Calculated properties

Na2Li2NpO5 (sodium lithium neptunium oxide) in Cm, (010)-oriented surface, 4.5 Å thin film by HSE06 hybrid DFT → electron affinity 1.7 eV
HfTi3Si4 (hafnium titanium silicide) in Pmc2_1, (110)-oriented surface, 8.3 Å thin film by optB88-vdW → density of states within about 0.2 eV of the Fermi energy 0.756 states/eV per atom
CaSc2Pd2 intermetallic in P4/mbm by optPBE-vdW (remark: doubtful: it includes the strain energy of another functional's geometry) → enthalpy of formation -0.7 eV per atom
La2Au4ZnGa3 in C222, Y substituting for La, 1 in 6 by MACE-MPA-0 (machine-learned potential) → substitution energy E_sub 0.5 eV
SrCa2Zn3 intermetallic in P4/mmm, (110)-oriented surface, 7.8 Å thin film by GGA-PBEsol → γ_surf 0.7 J m-2
TiCr2 in Fd-3m by MS-B86bl → density of states within about 0.4 eV of the Fermi energy 0.641 states/eV per atom
NbRh intermetallic in P2_1/m, (010)-oriented surface, 6.8 Å thin film by DFT-LDA (remark: doubtful: it includes the strain energy of another functional's geometry) → γ_surf 2.7 J m-2
Sr2PtZn3Ge4 (strontium platinum zinc germanide) in P-4m2, neutral Pt-on-Ge antisite (Pt_{Ge}) (site 1 of 3), 30-atom host supercell by HSE06 hybrid DFT → density of states within about 0.4 eV of the Fermi energy 0.316 states/eV per atom
VMo2TaS8 (vanadium molybdenum tantalum sulfide) in P3m1 by rVV10 → highest spin moment of any atom 0.817 Bohr magnetons
TiTaZnC (titanium tantalum zinc carbide) in R3m by HSE06 hybrid DFT (remark: doubtful: it includes the strain energy of another functional's geometry) → enthalpy of formation -0.6 eV per atom
Ba4Ag3Al intermetallic in Pmm2 by r2SCAN meta-GGA → density of states within about 0.4 eV of the Fermi energy 0.808 states/eV per atom
(010)-oriented LuH2O2Cl surface in P2_1/m, 5.2 Å thin film by HSE06 hybrid DFT → γ_surf 0.5 J m-2
Bi2SiO5 in Cmc2_1 by evGW@r²SCAN → lowest photon energy hν with α ≥ 10 μm⁻¹ 5.758 eV, optical reflectivity at a wavelength of 589 nm 12.53 %, refractive index at 589 nm 2.096, extinction coefficient k at 589 nm 0.000, refractive index at 193 nm 3.179, extinction coefficient k at 193 nm 1.245
LaAg3Al in I4mm, Sn substituting for Al, 1 in 5 by optB88-vdW (remark: doubtful: it includes the strain energy of another functional's geometry) → substitution energy E_sub 0.1 eV
Mg2Hg2Te3Se in Pm by r2SCAN meta-GGA → bulk modulus 41 GPa
Cs2LiTlCl6 (cesium lithium thallium chloride) in Fm-3m, Pb-for-Li substitution (Pb_{Li}), 1 out of 4 by SCAN (remark: doubtful: it includes the strain energy of another functional's geometry) → substitution energy E_sub 2.0 eV